compound & case & method & defect formation enthalpy ΔHf [eV] \\
\hline
BiInSe3 & V(Se)[0] (next to 1 Bi and 2 In) in a sheet, 20-atom cell, from the pure elements & PBE & 1.84 \\